formula & symmetry & measured & theory & theoretical electronic band gap [eV] \\
\hline
rutile TiO2 & P42/mnm & band gap = 3.02 eV (rutile, indirect) & r2SCAN+rVV10 & 2.22 \\
SrBi$_2$O$_6$ & P$\bar{3}$1m, #162 & optical gap = 2.0 eV (diffuse reflectance) & PBE & 1.15 \\